Simulation summary

- melt-quenched amorphous Zr$_{0.5}$Ti$_{0.36}$Bi$_{0.14}$O$_{1.93}$: r²SCAN+rVV10 (remark: a learned potential made the glass) harmonic heat capacity (100 K) 0.177 J/(g K), harmonic heat capacity (150 K) 0.276 J/(g K), harmonic heat capacity (200 K) 0.354 J/(g K), harmonic heat capacity (250 K) 0.410 J/(g K), harmonic heat capacity (300 K) 0.451 J/(g K), harmonic heat capacity (400 K) 0.503 J/(g K)
- melt-quenched amorphous germanium-oxygen (33.3 at.% Ge and 66.7 at.% O), point defect Zr$_{Ge}$: DFT-HSE06 (remark: this method missed its lab check; a learned potential made the glass) standard deviation over sites of the vertical level above valence band (charge +1 to 0) 0.47 eV
- melt-quenched amorphous Sb$_{0.5}$S$_{0.3}$Ga$_{0.13}$Ge$_{0.07}$: r²SCAN+rVV10 (remark: a learned potential made the glass; the alloy has partly unmixed; this method failed its lab check; its conductivities tend to be low) Allen-Feldman thermal conductivity at 300 K 0.175 W/(m K), thermal diffusivity at 300 K 0.125 mm²/s
- amorphous Hf53Zr47 oxynitride with 25% N: r²SCAN+rVV10 (remark: a learned potential made the glass) density 7.77 g/cm³
- amorphous Si50K30P15Na5 oxide: r²SCAN+rVV10 (remark: a learned potential made the glass; this method failed its lab check; its conductivities tend to be low) Allen-Feldman thermal conductivity (600 K) 0.622 W/(m K)
- melt-quenched amorphous Te$_{0.56}$Si$_{0.44}$: r²SCAN+rVV10 (remark: a learned potential made the glass) mean Born charge (Si) 1.22 e, mean Born charge (Te) -0.96 e
- melt-quenched amorphous aluminum-nitrogen-oxygen (42.9 at.% Al, 14.3 at.% N and 42.9 at.% O), point defect Ge$_{Al}$, mean over sites: DFT-HSE06 (remark: this method missed its lab check in oxides; a learned potential made the glass) vertical level above valence band (charge 0 to +1) 0.96 eV, vertical level below conduction band (charge 0 to +1) 3.61 eV, vertical level above valence band (charge 0 to -1) 4.29 eV, vertical level below conduction band (charge 0 to -1) 0.28 eV, vertical level above valence band (charge -1 to 0) 0.88 eV, vertical level below conduction band (charge -1 to 0) 3.69 eV
- melt-quenched amorphous zirconium-silicon-oxygen (16.7 at.% Zr, 16.7 at.% Si and 66.7 at.% O), point defect H$_{i}$, mean over sites: DFT-HSE06 (remark: this method missed its lab check; a learned potential made the glass; only 1 of 6 sites gave a value) vertical level above valence band (charge +1 to 0) 5.60 eV, vertical level below conduction band (charge +1 to 0) 0.03 eV
- melt-quenched amorphous SiNH (atomic ratio Si:N:H = 57:17:26, density 2.455 g/cm³): r²SCAN+rVV10 (remark: a learned potential made the glass) pressure 5.9 GPa
- melt-quenched amorphous Si$_{0.36}$Al$_{0.32}$Ti$_{0.25}$P$_{0.07}$O$_{1.88}$: r²SCAN+rVV10 (remark: a learned potential made the glass) mean Born charge (Al) 2.90 e, mean Born charge (O) -1.85 e, mean Born charge (P) 4.03 e, mean Born charge (Si) 3.45 e, mean Born charge (Ti) 4.12 e
- melt-quenched amorphous aluminum-oxygen (40 at.% Al and 60 at.% O), point defect Ni$_{i}$: DFT-HSE06 (remark: this method missed its lab check; a learned potential made the glass) standard deviation over sites of the vertical level above valence band (charge +3 to +2) 0.35 eV, standard deviation over sites of the vertical level above valence band (charge +2 to +1) 0.34 eV, standard deviation over sites of the vertical level above valence band (charge +1 to +2) 0.21 eV, standard deviation over sites of the vertical level above valence band (charge 0 to +1) 0.29 eV
- melt-quenched amorphous silicon yttrium aluminum oxynitride (Si$_{0.58}$Y$_{0.37}$Al$_{0.05}$O$_{1.415}$N$_{0.25}$): r²SCAN+rVV10 (remark: a learned potential made the glass; this method failed its lab check; its conductivities tend to be low) Allen-Feldman thermal conductivity (100 K) 0.403 W/(m K), Allen-Feldman thermal conductivity (150 K) 0.552 W/(m K), Allen-Feldman thermal conductivity (200 K) 0.654 W/(m K), Allen-Feldman thermal conductivity (250 K) 0.727 W/(m K), Allen-Feldman thermal conductivity (400 K) 0.853 W/(m K), Allen-Feldman thermal conductivity (500 K) 0.897 W/(m K)